Simulation summary

| Crystal | Symmetry | Functional | Remark | Electron band mass [m₀] |
|---|---|---|---|---|
| InGaAl2Sb4 | #8 | DFT-LDA | doubtful: the gap is so narrow that the bands may be inverted | 0.03 |
| MgIn2S4 (magnesium thioindate) | #82 | r2SCAN+D3(BJ) | - | 0.27 |
| SrZrSO6 | #149 | DFT (PBEsol) | - | 0.60 |
| NaAlTe2 | #115 | DFT (PBEsol) | - | 0.18 |
| BaIn2Te3Se | C2 | rev-vdW-DF2 | - | 0.28 |
| ScWN3 | #11 | MGGAC | - | 0.75 |
| In2AlGaSe4 | Cm | HSE06 hybrid DFT | - | 0.28 |
| KLaHf2O6 | #123 | DFT (PBEsol) | - | 0.57 |